Computed values

transition-state theory on optB88-vdW//r2SCAN+rVV10 gives the reaction Ru(EtCp)2 → C14H17Ru* + H* (by C-H scission; Ru(EtCp)2 = bis(ethylcyclopentadienyl)ruthenium) at a full inhibitor layer of 3-hexyne (bound by hexyne → C6H9* + ½ H2; 2.7 per nm²) on clean (111) surface of copper (lateral cell area 1.48 nm², under 10 Pa of gas) (remark: not checked against measurements; an unconfirmed saddle; the inhibitors move aside, over an unknown barrier; with estimated vibrations) a Arrhenius activation energy of the reaction from the adsorbed state (250 °C) of 1.68 eV, a log10 of the rate constant of the reaction from the adsorbed state in s⁻¹ (250 °C) of -2.3, a log10 of the reverse rate constant in s⁻¹ (250 °C) of 6.6 and a log10 of the reaction probability per collision (250 °C) of -13.9.
transition-state theory on ωB97M-V//r2SCAN+rVV10 predicts that the reaction O-H* + Ru(EtCp)2 → O-Ru(EtCp)* + EtCpH (Ru(EtCp)2 = bis(ethylcyclopentadienyl)ruthenium) at a full inhibitor layer of acetic acid (bound by AcOH + OH* → C2H3O2* + H2O; 3.4 per nm²) on amorphous SiO₂ surface with an OH density of 4.1 nm⁻² (lateral cell area 1.45 nm², under 10 Pa of gas) (remark: not checked against measurements; one patch of a glass that a learned potential made; the slab has a lower form; with estimated vibrations) has a Arrhenius activation energy of the reaction from the adsorbed state (250 °C) of 3.34 eV, a log10 of the rate constant of the reaction from the adsorbed state in s⁻¹ (250 °C) of -21.1, a log10 of the reverse rate constant in s⁻¹ (250 °C) of 4.7 and a log10 of the reaction probability per collision (250 °C) of -31.5.
transition-state theory on r2SCAN+rVV10 gives the reaction SiMe3(NEt2) → C7H18NSi* + H* (by C-H scission; SiMe3(NEt2) = (diethylamino)trimethylsilane) on clean (0001) surface of ruthenium (lateral cell area 1.01 nm², under 10 Pa of gas) (remark: this method missed its lab check on sticking probabilities) a Arrhenius activation energy of the reaction from the adsorbed state (250 °C) of 0.23 eV, a log10 of the prefactor of the reaction from the adsorbed state in s⁻¹ (250 °C) of 11.9, a log10 of the rate constant of the reaction from the adsorbed state in s⁻¹ (250 °C) of 9.7, a log10 of the reverse rate constant in s⁻¹ (250 °C) of 2.7 and a log10 of the reaction probability per collision (250 °C) of 0.0.
transition-state theory on r2SCAN+rVV10 gives the reaction O-H* + HfCl4 → O-HfCl3* + HCl at a full inhibitor layer of acetylacetone (enol) (bound by Hacac + OH* → C5H7O2* + H2O; 2.0 per nm²) on amorphous TiO₂ surface with an OH density of 4.1 nm⁻² (lateral cell area 1.46 nm², under 10 Pa of gas) (remark: not checked against measurements; one patch of a glass that a learned potential made; with estimated vibrations) a Arrhenius activation energy of the reaction from the adsorbed state (250 °C) of 0.77 eV, a log10 of the prefactor of the reaction from the adsorbed state in s⁻¹ (250 °C) of 13.1, a log10 of the rate constant of the reaction from the adsorbed state in s⁻¹ (250 °C) of 5.7, a log10 of the reverse rate constant in s⁻¹ (250 °C) of 9.1, a Arrhenius activation energy of desorption of the gaseous product (250 °C) of 0.42 eV and a log10 of the prefactor of desorption of the gaseous product in s⁻¹ (250 °C) of 15.8.
transition-state theory on HSE06-D3(BJ)//r2SCAN+rVV10 gives the reaction O-H* + HfCp(NMe2)3 → O-Hf(C5H5)(NMe2)2* + HNMe2 (HfCp(NMe2)3 = (cyclopentadienyl)tris(dimethylamido)hafnium) at a full inhibitor layer of aniline (bound by aniline + OH* → C6H6N* + H2O; 4.2 per nm²), less one molecule per cell, on amorphous HfO₂ surface with an OH density of 6.7 nm⁻² (lateral cell area 1.19 nm², under 10 Pa of gas) (remark: not checked against measurements; a surface atom is drawn up, over an unknown barrier; an unconfirmed saddle; one patch of a glass that a learned potential made; with estimated vibrations) a Arrhenius activation energy of the reaction from the adsorbed state (250 °C) of 1.69 eV, a log10 of the rate constant of the reaction from the adsorbed state in s⁻¹ (250 °C) of -6.1, a log10 of the reverse rate constant in s⁻¹ (250 °C) of 11.4 and a log10 of the reaction probability per collision (250 °C) of -17.6.
transition-state theory on optB88-vdW//r2SCAN+rVV10 predicts that the reaction [C6H6N]* + Mo(CO)6 → [C6H6N]Mo(CO)5* + CO at a full inhibitor layer of aniline (bound by aniline + OH* → C6H6N* + H2O; 4.5 per nm²) on amorphous Al₂O₃ surface with an OH density of 7.2 nm⁻² (lateral cell area 1.11 nm², under 10 Pa of gas) (remark: not checked against measurements; from a constrained structure, not a true saddle; one patch of a glass that a learned potential made; the slab has a lower form; with estimated vibrations) has a Arrhenius activation energy of the reaction from the adsorbed state (250 °C) of 6.07 eV, a log10 of the rate constant of the reaction from the adsorbed state in s⁻¹ (250 °C) of -46.2 and a log10 of the reaction probability per collision (250 °C) of -59.2.
transition-state theory on optB88-vdW//r2SCAN+rVV10 predicts that the reaction Ru(tmm)(CO)3 → C7H5O3Ru* + H* (by C-H scission; Ru(tmm)(CO)3 = tricarbonyl(trimethylenemethane)ruthenium) on clean (0001) surface of cobalt (lateral cell area 0.84 nm², under 10 Pa of gas) (remark: r2SCAN+rVV10 missed its lab check on sticking probabilities; the adsorbed molecule has a nearly broken bond; with estimated vibrations) has a Arrhenius activation energy of the reaction from the adsorbed state (250 °C) of 0.45 eV and a log10 of the rate constant of the reaction from the adsorbed state in s⁻¹ (250 °C) of 8.9.
transition-state theory on r2SCAN+rVV10 gives the reaction WF6 → WF5* + F* at a full inhibitor layer of aniline (bound by aniline → C6H6N* + ½ H2; 4.5 per nm²) on TiN (100), bare (lateral cell area 1.78 nm², under 10 Pa of gas) (remark: not checked against measurements; from a constrained structure, not a true saddle; the top may be a constrained point on the way into the layer; with estimated vibrations) a Arrhenius activation energy of the reaction from the adsorbed state (400 °C) of 1.34 eV, a log10 of the prefactor of the reaction from the adsorbed state in s⁻¹ (400 °C) of 12.2, a log10 of the rate constant of the reaction from the adsorbed state in s⁻¹ (400 °C) of 2.2 and a log10 of the reaction probability per collision (400 °C) of -10.1.
transition-state theory on optB88-vdW//r2SCAN+rVV10 predicts that the reaction O-H* + HfCl4 → O-HfCl3* + HCl at a full inhibitor layer of acetic acid (bound by AcOH + OH* → C2H3O2* + H2O; 5.6 per nm²), less one molecule per cell, on Cu₂O(100) with a bridging OH density of 5.6 nm⁻², as a model of the native oxide on Cu (lateral cell area 1.43 nm², under 10 Pa of gas) (remark: not checked against measurements; an unconfirmed saddle; with estimated vibrations) has a Arrhenius activation energy of the reaction from the adsorbed state (250 °C) of 1.30 eV, a log10 of the rate constant of the reaction from the adsorbed state in s⁻¹ (250 °C) of 0.6 and a log10 of the reaction probability per collision (250 °C) of -1.0.
transition-state theory on rev-vdW-DF2//r2SCAN+rVV10 gives the reaction Hf(NEtMe)4 → C12H31HfN4* + H* (by C-H scission; Hf(NEtMe)4 = tetrakis(ethylmethylamido)hafnium) at a full inhibitor layer of acetic acid (bound by AcOH → C2H3O2* + ½ H2; 7.4 per nm²) on clean (110) surface of tungsten (lateral cell area 1.48 nm², under 10 Pa of gas) (remark: not checked against measurements; from a constrained structure, not a true saddle; the inhibitors move aside, over an unknown barrier; with estimated vibrations) a Arrhenius activation energy of the reaction from the adsorbed state (250 °C) of 3.81 eV, a log10 of the rate constant of the reaction from the adsorbed state in s⁻¹ (250 °C) of -27.3 and a log10 of the reaction probability per collision (250 °C) of -43.3.
transition-state theory on ωB97M-V//r2SCAN+rVV10 gives the reaction [C4H10N]H* + HfCp(NMe2)3 → [C4H10N]Hf(C5H5)(NMe2)2* + HNMe2 (HfCp(NMe2)3 = (cyclopentadienyl)tris(dimethylamido)hafnium) at a full inhibitor layer of butylamine (bound by BuNH2 → C4H11N*; 1.7 per nm²) on amorphous Si3N4 with 4.3 NH2 and 4.3 NH per nm² (1.16 nm² cell, gas at 10 Pa) (remark: not checked against measurements; an unconfirmed saddle; its edge-sharing tetrahedra may be unusually reactive; one patch of a glass that a learned potential made; other bonds change too; the slab has a lower form; with estimated vibrations) a Arrhenius activation energy of the reaction from the adsorbed state (250 °C) of 1.02 eV, a log10 of the rate constant of the reaction from the adsorbed state in s⁻¹ (250 °C) of 2.1 and a log10 of the reaction probability per collision (250 °C) of -6.1.
transition-state theory on optB88-vdW//r2SCAN+rVV10 gives the reaction Ru(EtCp)2 → C14H17Ru* + H* (by C-H scission; Ru(EtCp)2 = bis(ethylcyclopentadienyl)ruthenium) at a full inhibitor layer of acetic acid (bound by AcOH → C2H3O* + O* + ½ H2; 3.9 per nm²) on bare Mo(110) (1.54 nm² cell, gas at 10 Pa) (remark: not checked against measurements; with estimated vibrations) a Arrhenius activation energy of the reaction from the adsorbed state (250 °C) of 1.58 eV, a log10 of the rate constant of the reaction from the adsorbed state in s⁻¹ (250 °C) of -2.3, a log10 of the reverse rate constant in s⁻¹ (250 °C) of 4.2 and a log10 of the reaction probability per collision (250 °C) of -10.2.
transition-state theory on ωB97M-V//r2SCAN+rVV10 gives the reaction Si-H* + RuCp2 → Si-Ru(C5H5)* + CpH (RuCp2 = bis(cyclopentadienyl)ruthenium) on 4H-SiC(0001):H (one Si–H bond per topmost Si) (lateral cell area 0.98 nm², under 10 Pa of gas) (remark: r2SCAN+rVV10 missed its lab check on sticking probabilities; a higher saddle may lie on the way; on the hexagonally stacked one of this polytype's two terraces) a Arrhenius activation energy of the reaction from the adsorbed state (250 °C) of 3.45 eV, a log10 of the rate constant of the reaction from the adsorbed state in s⁻¹ (250 °C) of -20.2, a log10 of the reverse rate constant in s⁻¹ (250 °C) of 7.2 and a log10 of the reaction probability per collision (250 °C) of -32.4.
transition-state theory on r2SCAN+rVV10 predicts that the reaction [C2H6N]* + Ru(tmm)(CO)3 → [C2H6N]Ru(tmm)(CO)2* + CO (Ru(tmm)(CO)3 = tricarbonyl(trimethylenemethane)ruthenium) at a full inhibitor layer of bis(dimethylamino)dimethylsilane (bound by SiMe2(NMe2)2 → SiC4H12N* + C2H6N*; 1.3 per nm²) on clean C54-TiSi₂(001) surface (lateral cell area 1.57 nm², under 10 Pa of gas) (remark: not checked against measurements; a higher saddle may lie on the way; from a constrained structure, not a true saddle; the constraint may raise the top; the slab has a lower form; the true top may be higher; with estimated vibrations) has a Arrhenius activation energy of the reaction from the adsorbed state (250 °C) of 3.65 eV, a log10 of the prefactor of the reaction from the adsorbed state in s⁻¹ (250 °C) of 13.1, a log10 of the rate constant of the reaction from the adsorbed state in s⁻¹ (250 °C) of -22.1 and a log10 of the reaction probability per collision (250 °C) of -30.6.
transition-state theory on r2SCAN+rVV10 gives the reaction Si(nPr)(OMe)3 → Si(nPr)(OMe)2* + OMe* (Si(nPr)(OMe)3 = trimethoxy(propyl)silane) on amorphous MoO₃ with an OH density of 4.1 nm⁻², as a model of native Mo oxide (lateral cell area 1.46 nm², under 10 Pa of gas) (remark: this method missed its lab check on sticking probabilities; from a constrained structure, not a true saddle; one patch of a glass that a learned potential made; with estimated vibrations) a Arrhenius activation energy of the reaction from the adsorbed state (250 °C) of 0.68 eV, a log10 of the prefactor of the reaction from the adsorbed state in s⁻¹ (250 °C) of 11.9, a log10 of the rate constant of the reaction from the adsorbed state in s⁻¹ (250 °C) of 5.3, a log10 of the reverse rate constant in s⁻¹ (250 °C) of 3.1 and a log10 of the forward rate per site in s⁻¹, ignoring the reverse reaction (250 °C) of -0.4.
transition-state theory on HSE06-D3(BJ)//r2SCAN+rVV10 gives the reaction [C4H9O3P]H* + MoCl5 → [C4H9O3P]MoCl4* + HCl at a full inhibitor layer of butylphosphonic acid (bound by BuPO3H2 + OH* → PC4H10O3* + H2O; 1.4 per nm²), less one molecule per cell, on amorphous WO3 with 4.1 OH per nm² (a model of tungsten's native oxide) (1.46 nm² cell, gas at 10 Pa) (remark: not checked against measurements; from a constrained structure, not a true saddle; one patch of a glass that a learned potential made; the true top may be higher; with estimated vibrations) a Arrhenius activation energy of the reaction from the adsorbed state (400 °C) of 0.69 eV, a log10 of the rate constant of the reaction from the adsorbed state in s⁻¹ (400 °C) of 8.0 and a log10 of the reaction probability per collision (400 °C) of -0.3.
transition-state theory on r2SCAN+rVV10 predicts that the reaction MoCl5 → MoCl4* + Cl* at a full inhibitor layer of bis(dimethylamino)dimethylsilane (bound by SiMe2(NMe2)2 → SiC6H17N2* + ½ H2; 1.2 per nm²), less one molecule per cell, on clean (111) surface of platinum (lateral cell area 1.67 nm², under 10 Pa of gas) (remark: not checked against measurements; with estimated vibrations) has a Arrhenius activation energy of the reaction from the adsorbed state (400 °C) of 0.18 eV, a log10 of the prefactor of the reaction from the adsorbed state in s⁻¹ (400 °C) of 13.2, a log10 of the rate constant of the reaction from the adsorbed state in s⁻¹ (400 °C) of 11.9, a log10 of the reverse rate constant in s⁻¹ (400 °C) of 11.3 and a log10 of the forward rate per site in s⁻¹, ignoring the reverse reaction (400 °C) of 4.1.
transition-state theory on r2SCAN+rVV10 predicts that the reaction C2H3O2* + H2O → AcOH + OH* at a full inhibitor layer of acetic acid (bound by AcOH + OH* → C2H3O2* + H2O; 4.5 per nm²) on hydroxylated monoclinic ZrO2(-111), with 4.5 bridging OH per nm² (1.33 nm² cell, gas at 10 Pa) (remark: this method missed its lab check on layers' densities and losses; a higher saddle may lie on the way; the saddle may be that of another motion) has a Arrhenius activation energy of the reaction from the adsorbed state (250 °C) of 1.40 eV, a log10 of the prefactor of the reaction from the adsorbed state in s⁻¹ (250 °C) of 12.8, a log10 of the rate constant of the reaction from the adsorbed state in s⁻¹ (250 °C) of -0.7, a log10 of the reverse rate constant in s⁻¹ (250 °C) of 11.4 and a log10 of the reaction probability per collision (250 °C) of -8.8.
transition-state theory on HSE06-D3(BJ)//r2SCAN+rVV10 predicts that the reaction SiH4 → SiH3* + H* on bare Si(100) in the p(2×2) buckled-dimer reconstruction (lateral cell area 1.18 nm², under 10 Pa of gas) (remark: r2SCAN+rVV10 missed its lab check on sticking probabilities; a lower path may exist) has a Arrhenius activation energy of the reaction from the adsorbed state (250 °C) of 0.30 eV, a log10 of the rate constant of the reaction from the adsorbed state in s⁻¹ (250 °C) of 9.2, a log10 of the reverse rate constant in s⁻¹ (250 °C) of -6.9 and a log10 of the reaction probability per collision (250 °C) of -1.0.